{"compound": "c-indium(III) oxide", "system": "nitrogen-for-oxygen substitution, charge +2, spin 1/2, about C1 symmetry, nucleus: In with 5 O at 2.14 to 2.19 Å and 1 N at 2.29 Å, 2.29 Å from the atom with the most spin", "method": "DD-PBE0 on HSE06 geometries", "remark": "the isotropic part lacks core polarization", "isotropic ¹¹⁵In hyperfine coupling a [MHz]": -102, "axial ¹¹⁵In hyperfine coupling b (A∥ = a + 2b) [MHz]": 2.53}